| formula | system | functional | remark | result |
|---|---|---|---|---|
| bare copper(111) | pentanenitrile adsorbed, 0.88 nm² cell | transition-state theory on optB88-vdW//r2SCAN+rVV10 | not checked against measurements | k$_B$ T² d ln k$_{des}$/dT for molecular desorption at 250 °C 0.71 eV; log10 of the molecular desorption rate constant in s⁻¹ at 150 °C 8.6; log10 of the molecular desorption rate constant in s⁻¹ at 250 °C 10.2; log10 of the molecular desorption rate constant in s⁻¹ at 350 °C 11.3; log10 of the molecular desorption rate constant in s⁻¹ at 450 °C 12.1 |
| reaction Cu(dmap)2* → Cu(CH3N(CH3)CH2C(CH3)O)(dmap)* + H* on Al-terminated θ-CuAl2(001) | dmap: 1-dimethylamino-2-propoxide | RPBE//rev-vdW-DF2 | this method puts whole depositions too far uphill; a bond is so stretched that an adsorbate may be little more than its pieces | Δ$_r$E for separately adsorbed species 0.40 eV |
| amorphous In-Ga-Zn oxide (In:Ga:Zn = 10:1:1) | Ga atom (bonded to 4 O; 3.64 Å from the defect) at interstitial H (charge +1; as a hydroxyl; nearest metals In at 2.5 Å, In at 2.7 Å, Zn at 2.7 Å, In at 2.9 Å and In at 3.1 Å) | r2SCAN | not checked against measurements; a learned potential made the glass; without the cell's charged background, about 0.2 eV higher per unit of positive charge; with the core hole its sign may differ | Ga 1s binding energy shift in the initial-state approximation, relative to the Ga mean in the pristine film -0.16 eV; initial-state Ga 1s core-level binding energy shift relative to the same atom in the defect-free structure 0.03 eV |
| alpha-quartz O$_2$Si | V$_{O}$–V$_{O}$ complex, charge -1, spin 1/2, about C2 symmetry, nucleus: O with 2 Si at 1.61 to 1.67 Å, 3.61 Å from the atom with the most spin, mean of 2 alike | PBEsol on HSE06 geometries | - | a$_{iso}$(¹⁷O) -7.82 MHz; anisotropic ¹⁷O hyperfine coupling constant b (A∥ = a + 2b) -0.86 MHz; ¹⁷O quadrupole coupling constant -5.45 MHz; atomic spin population (Voronoi partitioning) 0.006 electrons |
| antiparallel bilayer HfS$_2$ with AbC AcB stacking | sites lettered from the bottom, anions in capitals | r2SCAN+rVV10 | - | vertical distance between the nearest atomic planes of adjacent layers 3.093 angstrom; rigid-layer shear mode frequency 13.4 1/cm; ω$_{LBM}$ (rigid layers) 30.7 1/cm |
| gaseous Mo(NH2)4 | name: tetraamidomolybdenum | r2SCAN-D4//ωB97X-D3(BJ) | not checked against measurements | vertical ionization potential 5.58 eV; adiabatic ionization energy (AIE) 5.50 eV |
| wurtzite Al$_{0.67}$Sc$_{0.33}$N with 18.8% Ca on the cation sublattice compensated by V_N on 6.25% of N sites | stress-free, one quasi-random Al23Sc16Ca9N45 cell | r2SCAN+rVV10 | - | volume per cation 24.81 Å³; axial ratio c/a 1.401; average internal cell parameter u, in units of c 0.4542 |
| lanthanum replacing zirconium paired with a vacancy of oxygen at the 180-degree domain wall on (010) in polar orthorhombic (Pca21) ZrO$_2$ | with the tetragonal pattern reversed and the polar layers in register, which is locally Pbca, charge +1, defect at (0, 0, 0) and (-0.25, -0.25, -0.25) of the non-polar parent's cell, 3-fold O site, one defect per 54 Å² of wall | HSE06 on r2SCAN+rVV10 geometries | not checked against measurements; the defect changes its form as the wall passes; uncorrected for its images' field, which can attract the wall | absolute domain-to-domain energy difference of the defect 1.270 eV |